DFT results

Zr at the Σ5 symmetric tilt grain boundary on the (310) plane with [001] tilt axis in fcc Cu, solute on the Cu site 2.1 Å away from the interface plane, boundary area of 0.81 nm² per solute atom
functional: r²SCAN
remark: this method missed its lab check
segregation energy from a substitutional site in bulk Cu (negative if bound): -0.48 eV

perovskite SrTiO3 with 2 Ta for Ti and 1 Sr vacancy in 4 formula units, lowest arrangement found, stress-free, space group C2
functional: r2SCAN+rVV10
remark: not checked against measurements; its symmetry isn't settled
largest displacement of O from its ideal site: 0.20 Å

gas-phase dissociation tmeda → CH3NCH2CH2N(CH3)2 + CH3, parent molecule: tetramethylethylenediamine
functional: r2SCAN-D4//ωB97X-D3(BJ)
remark: not checked against measurements
bond dissociation energy at 0 K: 2.85 eV

H_ad–Nb_Mo complex, free-standing 2H-phase MoTe₂ single layer
functional: rev-vdW-DF2
remark: the same atoms are lower as another defect; a lower bound, as the guest's own compounds aren't counted; not checked against measurements
formation energy when neutral (Mo-rich, with Nb from bcc Nb and H from H2 gas): 0.03 eV
formation energy when neutral (Te-rich, with Nb from bcc Nb and H from H2 gas): -0.50 eV

Al₀.₆₇Sc₀.₃₃N in the zinc blende structure with magnesium occupying 2.08% of the cation sites and oxygen 2.08% of the anion sites, fully relaxed Al₃₁Sc₁₆MgN₄₇O supercell, one special quasi-random structure
functional: r²SCAN
remark: not checked against measurements
energy relative to the wurtzite phase: 106.3 meV per formula unit

amorphous In-Ga-O with In:Ga = 1:1, O atom (bonded to 1 In and 2 Ga; 2.51 Å from the defect) (the higher in coupling of 2 such) at interstitial H (charge -1; as H on metal; nearest metals Ga at 1.6 Å, In at 1.9 Å, Ga at 2.7 Å, In at 2.9 Å and Ga at 3.0 Å)
functional: LAK on r2SCAN geometries
remark: such values missed their lab check; a learned potential made the glass; usually not the lowest form at this charge
quadrupole coupling C_Q of ¹⁷O: 4.98 MHz

Ir adatom on free-standing O-doped 1H-TaS₂ monolayer (one upper-face S replaced by O), adsorption minimum, atom coming from beneath the sheet
functional: rev-vdW-DF2
Bader charge of Ir: -0.23 e
Hirshfeld moment of Ir: 0.00 μB
net spin moment: 0 μB
shortest Ir-S distance: 2.25 Å
shortest Ir-Ta distance: 2.66 Å

O-deficient, Sr-doped monoclinic Hf₀.₇₅Zr₀.₂₅O₂ (P21/c), 6.25% of cation sites holding Sr and 3.12% of O sites empty for charge neutrality, fully relaxed Hf₂₃Zr₇Sr₂O₆₂ supercell, one special quasi-random structure
functional: r2SCAN+rVV10
effective coordination number of Sr: 5.6
mean bond length of Sr: 2.409 Å
effective coordination number of Hf: 6.6
mean bond length of Hf: 2.124 Å
effective coordination number of Zr: 6.3
mean bond length of Zr: 2.127 Å

gaseous TaO(OMe), name: methoxooxotantalum
functional: binary-encounter-Bethe (BEB) theory on Hartree-Fock orbitals with an ωB97M-V threshold
remark: not checked against measurements; Hartree-Fock's electronic state may differ from DFT's; spin-contaminated
electron-impact ionization rate coefficient (Maxwellian electrons, kT = 2 eV): 8.3e-16 m³/s
electron-impact ionization rate coefficient (Maxwellian electrons, kT = 3 eV): 4.2e-15 m³/s
electron-impact ionization rate coefficient (Maxwellian electrons, kT = 5 eV): 1.9e-14 m³/s
electron-impact ionization rate coefficient (Maxwellian electrons, kT = 10 eV): 8.1e-14 m³/s

Ir [Fm-3m], free-standing 0.77 nm thick (100) film, 4 atomic layers, with 6.7 Cl atoms/nm² adsorbed in an ordered layer on the top face
functional: r²SCAN
relaxed interlayer spacing (layers 1 and 2 from the top): 1.868 Å
relaxed interlayer spacing (layers 2 and 3 from the top): 1.956 Å
relaxed interlayer spacing (layers 3 and 4 from the top): 1.825 Å

gas-phase dissociative electron attachment e⁻ + MoEtCl3 → MoEtCl2 + Cl⁻
functional: B2GP-PLYP-D3(BJ)//ωB97X-D3(BJ)
remark: not checked against measurements
thermochemical threshold energy at 0 K: 0.36 eV

diamond cubic Si [Fd3̄m, cubic], substitutional silver, charge -1, spin 1, about C3v symmetry, nucleus: Si with 4 Si at 2.36 Å, 7.69 Å from the atom with the most spin, mean of 6 alike
functional: r2SCAN on HSE06 geometries
remark: the ground state is unsure
net spin on the atom (in its Voronoi cell): 0.015 electrons

freestanding (011)-oriented monoclinic ZrO₂ (P21/c) thin film with a thickness of 8 cation layers, no adsorbates
functional: r2SCAN+rVV10
remark: not checked against measurements
effective coordination number in cation layer 1 (counted from the surface, mean of both faces): 5.2
effective coordination number in cation layer 2 (counted from the surface, mean of both faces): 6.4
effective coordination number in cation layer 3 (counted from the surface, mean of both faces): 6.8
effective coordination number in cation layer 4 (counted from the surface, mean of both faces): 6.8

B solute at the (112̄4)[11̄00] symmetrical tilt grain boundary in hcp Ru, solute coverage of one atom per 0.65 nm²
functional: r²SCAN
remark: not checked against measurements; the host has moments that may be an artifact
free-surface segregation energy from an interstitial site in bulk Ru (negative if bound) (solute left where the cleavage finds it): -1.95 eV

amorphous InGaZnO4 (cooled at 270 K/ps), In atom (with a share of the trapped electrons; neighbours O at 2.10, 2.24, 2.26 and 2.38 Å; nearest metal In at 2.95 Å; 2.73 Å from the defect) at an O vacancy holding one H (charge -1; as H on metal; the missing O was bonded to 2 In and 1 Ga; nearest metals Ga at 1.6 Å, In at 2.1 Å, In at 2.7 Å, Ga at 3.5 Å and Ga at 3.6 Å)
functional: r²SCAN
remark: such values missed their lab check, which had only other elements; a learned potential made the glass; it may ionize in a larger cell; metals trap two of the electrons, and in HSE06 such forms are almost never as stable as charge +1
quadrupole coupling C_Q of ¹¹⁵In: -179 MHz
field-gradient asymmetry η: 0.56

wurtzite GaN with Lu on 16.7% of the cation sites, stress-free, one quasi-random Ga40Lu8N48 cell, lowest unconstrained path found for polarization reversal in 48 formula units
functional: GGA-PBEsol
remark: not checked against measurements
switching barrier: 93.4 meV per formula unit